| compound | symmetry | method | result |
|---|---|---|---|
| nitrosonium tetrafluoroborate | No. 19 | r2SCAN+D3 | calculated least direct gap 3.29 eV |
| HfSe2S | No. 11 | HSE06+D3 | calculated least direct gap 1.08 eV; density 7.25 g/cm³; energy above competing phases -24 meV/atom |